Calculated properties

When a Ga vacancy near the interface of SiO2 on the polar faces of GaN (5.9 Å into GaN from interface 1, Ga-face GaN (0001) / SiO2, 4-fold N coordination) is calculated with HSE06 (remark: one site in one model; not converged with the cell's size; an unsure charge correction; this method missed its lab check), the trap energy ET − Ev in GaN band-edge reference, vertical transition -1 → -2 is 2.27 eV, the relaxation energy after the vertical transition from charge -1 to -2 is 0.61 eV, the trap energy ET − Ev in GaN band-edge reference, vertical transition -2 → -1 is 1.12 eV, the relaxation energy after the vertical transition from charge -2 to -1 is 0.55 eV and the ΔQ (-1/-2) is 2.0 amu^½ Å.

When N_O near the Al2O3/GaN(0001) interface (interface 1: amorphous Al2O3 on the (0001) Ga-terminated face of GaN, site 0.8 Å into the Al2O3, bonded to 2 Al + 1 Ga) is calculated with HSE06 (remark: one site in one model; this method missed its lab check; includes rebonding), the trap energy ET − Ev in GaN band-edge reference, vertical transition 0 → -1 is 3.22 eV, the relaxation energy after the vertical transition from charge 0 to -1 is 1.92 eV and the ΔQ (0/-1) is 7.4 amu^½ Å.